At the MS-B86bl level, a film, in (100) orientation, of AlGaAu2Ca (thickness ≈ 8 Å, Zn substituted for the outermost Al) shows a density of states within about 0.2 eV of the Fermi level of 0.514 states/eV per atom.

According to HISS, substitutional polonium on the sulfur site (Po(S)) in a sheet of Re2SSeTe2 (1 of 6 replaced) (remark: doubtful: the cell isn't fully relaxed) has a calculated widest gap near the Fermi level of 1.865 eV and a calculated gap between filled and empty levels of 1.865 eV.

At the HSE06 level, BiFePb2O6(010) surface (C2/m, no. 12) (11.3 Å thin film) (remark: not the ground state; doubtful: it includes the strain energy of another functional's geometry) shows a surface energy of 0.31 J/m2.

According to HSE06, HgLiFrSe2(100) surface (I-4m2, no. 119) (8.8 Å thin film) has an electron affinity of 3.19 eV.

At the HSE06 level, a sheet of CrMn3Te8 (R-3m) (1 layer) shows a density of states within about 0.2 eV of the Fermi level of 0.243 states/eV per atom, a spin polarisation near the Fermi level of 57.58 % and a largest spin moment on one atom of 3.925 μB.

At the PBEsol level, PtCoFe(11-20) surface (P-6m2, no. 187) (6.1 Å thin film) shows a calculated band gap of 0.00 eV.

According to PET-OMAD-S (machine-learned potential), neutral palladium on the indium site (Pd(In)) in In4Pd2Rh (I4/mmm, no. 139) (28-site supercell, all Δμ = 0 relative to the elemental phases) has a defect formation energy of 0.07 eV.

At the r²SCAN level, Ga substituting for Ge in GeBiTe3 (P-1) (1 in 6) shows a lattice constant a of 4.358 Å, a lattice constant b of 6.198 Å, a lattice constant c of 12.29 Å, a mean distance from the doped site to its 6 nearest neighbours of 3.076 Å and a change in volume per atom of 2.015 %.

According to r²SCAN, Ga2PdRu(110) surface (Fm-3m, no. 225) (8.5 Å thin film) has a density of states within about 0.2 eV of the Fermi level of 0.473 states/eV per atom.

At the SevenNet-l3i5 (machine-learned potential) level, AlIn2F6(010) surface (C2/m, no. 12) (10.8 Å thin film) shows a surface energy of 0.12 J/m2.

According to PET-OMat-S (machine-learned potential), substitutional gallium on the indium site (Ga(In)) in InBa2SbO6 (Fm-3m, no. 225) (1 of 4 replaced) has a substitution energy of -0.02 eV.

At the r²SCAN level, a neutral Se vacancy (site 2 of 3) in BaSe3 (Pc) (32-atom cell, Se-rich) (remark: doubtful: it relaxed to a cell whose proportions differ from the given one's by over 8%) shows a defect formation energy of 0.63 eV.

At the HSE06 level, neutral phosphorus on the germanium site (P(Ge)) in Cu2Zr2GeSiP2 (P-4m2, no. 115) (32-site supercell, all Δμ = 0 relative to the elemental phases) (remark: doubtful: it includes the strain energy of another functional's geometry) shows a defect formation energy of -0.51 eV.

At the LDA level, substitutional cadmium on the gallium site (Cd(Ga)) (site 4 of 5) in AlGa5NP5 (Pm, no. 6) (1 of 10 replaced) (remark: doubtful: it includes the strain energy of another functional's geometry) shows a substitution energy of 1.49 eV.

According to HSE06, AuNb2Ta3(110) surface (P4/mmm, no. 123) (9.4 Å thin film) has a density of states within about 0.2 eV of the Fermi level of 0.886 states/eV per atom.

According to HISS, BiIn5Ag2Ni2(11-20) surface (P3m1, no. 156) (9.0 Å thin film) has a density of states within about 0.2 eV of the Fermi level of 0.344 states/eV per atom.

According to HSE06, a neutral S vacancy (site 4 of 4) in CsVP2S7 (C2) (33-atom cell) has a calculated widest gap near the Fermi level of 2.223 eV, a calculated gap between filled and empty levels of 2.223 eV, a net spin moment of the cell of 6 μB and a largest spin moment on one atom of 1.837 μB.

According to PBEsol0, a neutral oxygen vacancy defect (Vac(O)) (site 4 of 4) in TiHfPb2O6 (Cm, no. 8) (30-site supercell) has a calculated gap between filled and empty levels of 2.217 eV.

According to r²SCAN, GaPdMg (Pnma, no. 62) has a volume of 16.4 Å³/atom.

At the r²SCAN level, Ta substituting for W in a sheet of WOF3 (1 in 4) shows a density of states within about 0.4 eV of the Fermi level of 0.366 states/eV per atom.

At the HSE06 level, substitutional arsenic on the silicon site (As(Si)) (4-fold site) in NiCaSi2 (C2/c, no. 15) (1 of 16 replaced) shows a substitution energy of -0.17 eV.

According to r²SCAN, substitutional bromine on the tellurium site (Br(Te)) (site 2 of 2) in ScTe (P6_3/mmc, no. 194) (1 of 16 replaced) has a lattice constant a of 4.133 Å, a lattice constant c of 13.74 Å, a mean distance from the doped site to its 6 nearest neighbours of 3.158 Å and a change in volume per atom of 0.003 %.

At the r²SCAN level, NbSrO3 (R-3c, no. 167) shows an energy of formation of -3.09 eV/atom.

At the r²SCAN level, Cu2SrBaGe6 (Amm2, no. 38) shows a density of 6.357 g/cm³, a mean distance to the nearest neighbour of 2.672 Å, a lattice constant a of 6.365 Å, a lattice constant b of 6.403 Å, a lattice constant c of 10.10 Å and a mean distance from Sr to its 18 nearest neighbours of 3.449 Å.